FeBi2 [I4/mcm], (101) surface, 8.7 Å film | DFT-PBEsol | vacuum work function 4.02 eV
InAuMg2 [P4/mmm], Pb-for-In substitution, 1/8 substitution | DFT-PBEsol | ΔE_sub 0.18 eV
Mg2PdAu8 [C2/m], (110) surface, 11.6 Å film | EAM (force field) | surface energy γ 1.01 J m-2
Cr3Si-type PtNb3, Hf-for-Pt substitution, 1/8 substitution | MS-PBEl | average DOS within approximately ±0.4 eV of the Fermi level 0.989 states/eV per atom
Cu3FeZr4 [P4/mmm], neutral Cu vacancy (site 1 of 2), calculated in a cell of 32 atoms | DFT-r2SCAN (remark: doubtful) | net spin magnetisation per cell 8.667 Bohr magnetons
Ga4Zn3Mg2 [Fmmm], (110) slab, 8.8 Å slab | PET-OMAD-S (machine-learned potential) (remark: doubtful: the cells may differ in a second way, such as a distortion that only some of them made, so their differences needn't come from the stated change) | surface energy γ 0.66 J m-2
CuCo7 [R-3m] | PET-OMat-S (machine-learned potential) | elastic modulus C44 75.49 GPa | Poisson's ratio (Hill) 0.281
KGeF2Cl [P21/m], (010) slab, 11.7 Å slab | DFT-HSE06 | EA 1.99 eV
SnAuPd4 [C2/m], (110) slab, 3.6 Å slab | DFT-r2SCAN | avg. NN distance rNN 2.669 angstrom | film thickness measured between the outermost atomic centers 2.227 angstrom | separation of the closest pair of atoms 2.663 angstrom
NaKPH [P3m1], (11-20) slab, 9.9 Å slab | r2SCAN+D3(BJ)-ATM | surface energy γ 0.55 J m-2
Cd2P3I [C2/c], (010) surface, 13.9 Å film | DFT-HSE06 | avg. NN distance rNN 2.450 angstrom | film thickness measured between the outermost atomic centers 13.39 angstrom | separation of the closest pair of atoms 2.163 angstrom
O3-MoLiO2, neutral Li-on-Mo antisite, calculated in a cell of 28 atoms | optB88-vdW | average DOS within approximately ±0.4 eV of the Fermi level 0.215 states/eV per atom
Bi2Si3O9 [P63/m], K-for-Bi substitution, 1/4 substitution | SevenNet-0 (machine-learned potential) | ΔE_sub 1.98 eV
Al6WNb [C2/m], neutral Al vacancy (next to 8 Al, 3 Nb and 1 W), vs. pure elements, 24 atoms/cell | DFT-PBEsol | formation energy E_f 1.59 eV
RhTi2N [R-3m] | HSE12s | average DOS within approximately ±0.4 eV of the Fermi level 0.513 states/eV per atom
In6PtSr2 [P-3m1], (10-10) slab, 22.8 Å slab | HSEsol (remark: doubtful: it includes the strain energy of another functional's geometry) | surface energy γ 0.62 J m-2
AlGaPdLa [R3m], (11-20) slab, 8.5 Å slab | DFT-HSE06 | vacuum work function 3.71 eV
MoHfSi4 [P4/mmm], neutral Mo vacancy, vs. pure elements, 24 atoms/cell | DFT-HSE06 (remark: doubtful: it includes the strain energy of another functional's geometry) | formation energy E_f 4.69 eV
InSnI3 [C2/m], (110) surface, 4.3 Å film | DFT-PBEsol | EA 3.36 eV
Sr4LiB3N6 [Im-3m], neutral N vacancy, vs. pure elements, 28 atoms/cell | r2SCAN+D3(BJ)-ATM | formation energy E_f 4.26 eV
Pb2AgZnBa2 [C2/m] | DFT-r2SCAN (remark: doubtful: it includes the strain energy of another functional's geometry) | formation energy referenced to the P63/mmc phases of BaZnPb and BaAgPb -16.42 meV atom⁻¹
Al2Ni3Co [P4mm] | DFT (LDA) | average DOS within approximately ±0.4 eV of the Fermi level 1.190 states/eV per atom | maximum local spin moment 0.000 Bohr magnetons
Zn4Pd2Pt3 [P-3m1], (11-20) slab, 6.4 Å slab | DFT-PBEsol | average DOS within approximately ±0.2 eV of the Fermi level 0.360 states/eV per atom
Cu2GeSTe2 [Cm], neutral Ge vacancy, vs. pure elements, 30 atoms/cell | BEEF-vdW (remark: doubtful: it includes the strain energy of another functional's geometry) | formation energy E_f 0.67 eV